Calculated properties

Task: estimate the DFT-HSE06 result for cubic Ta₆PtSn in Pm-3 (remark: doubtful: the average over energy may be far from the value at the Fermi level itself, and can even change the other way).
Answer: density of states within about 0.2 eV of the Fermi level 1.002 states/eV per atom

Q: What does PET-OMat-S (machine-learned potential) give for rhombohedral B₂Ga₂Al₃Sb₇ in R3m?
A: The lowest optical phonon at the zone centre (negative if imaginary) is 27.37 cm⁻¹.